Computed values

* Ca12N4AsP3 in Pm, monoclinic: PBEsol mass density 2.858 g/cm³, mean nearest-neighbour (NN) spacing 2.490 Å, a-axis length 6.580 Å, lattice parameter b 9.363 Å, c-axis lattice parameter 6.647 Å, conventional-cell β 90.01 °
* ordered In0.5Al0.5P in P-4m2, tetragonal, Cd substituting for Al, 1 out of 8: PW91 (remark: doubtful: it includes the strain energy of another functional's geometry) energy of substitution 1.85 eV
* Ti2NbVO8 in C222, orthorhombic: PBEsol (remark: doubtful: it includes the strain energy of another functional's geometry) mixing energy relative to TiVO4 and TiNbO4 in the I-4m2 structure -34.92 meV per atom
* Li2Fe2CS in P4mm: PBEsol a-axis length 3.501 Å, c-axis lattice parameter 5.382 Å